Crystal	Space group	System	Functional	Calculated Eg^dir [eV]	experiment
LiBiO3 (lithium bismuth oxide)	R-3c, No. 167	8 GPa	HSE06+D3(BJ)	2.118	LiBiO3 (Pccn) at ambient pressure: optical gap 1.8 eV (diffuse reflectance)